First-principles data

magnesium zinc aluminum oxide (MgZnAl$_4$O$_8$) [Pmma, orthorhombic] by an optimally tuned hybrid with spin-orbit coupling => theoretical band-gap energy 8.2 eV
silver zinc oxide (Ag$_2$ZnO$_4$) [Fddd, orthorhombic] by r²SCAN => net magnetic moment μ 0.0 μB/atom
Fe5Co4Si [Cmmm] by r²SCAN => mean atomic volume 11 A^3/atom
barium platinum selenide (BaPtSe$_2$) [Cmcm, orthorhombic] by r2SCAN+rVV10 => bulk modulus B 40 GPa
sodium gallium molybdenum nitride (NaGa$_2$Mo$_6$N$_9$) [P-6, hexagonal] by r²SCAN => enthalpy of formation -0.5 eV atom⁻¹
titanium oxide (Ti$_{10}$O$_{19}$) [C2/m, monoclinic] by PBEsol => enthalpy of formation -3.1 eV atom⁻¹ [measured: Ti10O19 (phase not stated): formation enthalpy -8967.7 kJ/mol (298 K)]
B9C2N9 [R3m] by r2SCAN+rVV10 => mean atomic volume 6 A^3/atom
Sb3Te2S [P-3m1] by r2SCAN+rVV10 => shear modulus 20 GPa, elastic modulus 49 GPa
cesium lithium hafnium telluride (CsLiHfTe$_3$) [Cmcm, orthorhombic] by r2SCAN+rVV10 => enthalpy of formation -1.2 eV atom⁻¹
ordered ZnTe$_{0.2}$S$_{0.8}$ [I-4, tetragonal] by r²SCAN => mean atomic volume 21 A^3/atom
Al4 C4 Si1(100) surface [Pnnm, orthorhombic] by r²SCAN => surface energy 2.0 J m⁻²
MgPt2Sn3 [I-42d] by PBEsol => enthalpy of formation -0.6 eV atom⁻¹
actinium beryllium nitride (Ac$_3$BeN$_3$) [P4/mmm, tetragonal], (110) facet by r²SCAN => surface energy 0.7 J m⁻²
Pt$_5$Zn$_2$ intermetallic [Ibam, orthorhombic] by r²SCAN => enthalpy of formation -0.3 eV atom⁻¹
TaNb$_2$Sn intermetallic [P4/nmm, tetragonal] by r²SCAN => mean atomic volume 19 A^3/atom
Zn2Mo3O8 [P63mc] by r²SCAN => electron self-trapping energy 0.37 eV, electron polaron level depth (E$_{CBM}$ − ε$_{pol}$) 0.84 eV
HfPd$_2$Hg$_2$ intermetallic [P4/nmm, tetragonal] by r2SCAN+rVV10 => enthalpy of formation -0.5 eV atom⁻¹
Hf1 P2 S7 [P6$_2$22, hexagonal] by HSE06 => theoretical band-gap energy 2.7 eV
Sc6Ta3C6S2Br [P63/mmc], no spin by r²SCAN => crystallographic density D$_x$ 6.88 g/cm3, cohesive energy per atom 6.84 eV atom⁻¹, density of states at the Fermi level 0.252 per eV per atom
As15 Cu8 O48 Te1(001) surface [C2, monoclinic], slab: large by RPBE (remark: relaxed again to a volume 11% larger than its try's) => E$_{ads}$ of H$_2$O (RPBE) -0.73 eV
Co4 Cr2 O16 Sc3 V3 [P2$_1$, monoclinic] by r²SCAN => highest magnetic moment on any atom 2.42 μ_B, energy advantage of parallel spin alignment over the best alternative arrangement -82 meV per magnetic atom
Co15IrPt56 [P-31m] by r²SCAN => crystallographic density D$_x$ 18.93 g/cm3, energy above the convex hull of competing phases 4 meV/atom, cohesive energy per atom 5.61 eV atom⁻¹, density of states at the Fermi level 0.86 per eV per atom
cobalt aluminum oxide (CoAl$_3$O$_6$) [P2, monoclinic] by r²SCAN => crystallographic density D$_x$ 4.61 g/cm3, energy above the convex hull of competing phases 22 meV/atom, cohesive energy per atom 6.05 eV atom⁻¹
Mg3Ge2O5(OH)4 [P31m] by r2SCAN+rVV10 => mean atomic volume 10 A^3/atom